Computed values

compound & symmetry & functional & electron effective mass [m_e] \\
\hline
TeSe3O & No. 1 & r²SCAN+rVV10 & 1.80 \\
scheelite-type NaReO4 & - & r2SCAN & 3.10 \\
quadruple perovskite YCu3Fe4O12 & Im-3 & r²SCAN+U & 13.00 \\
ScRhTe & No. 216 & r2SCAN & 0.57 \\
KLaP2S6 & No. 14 & r2SCAN & 10.00 \\
ordered LiHf0.5Zr0.5PtGa & No. 115 & r2SCAN & 1.70 \\
C14H9Cl2NO5 & No. 2 & r²SCAN+rVV10 & 39.00 \\
Nd2Mo4O15 & No. 2 & r2SCAN & 42.00 \\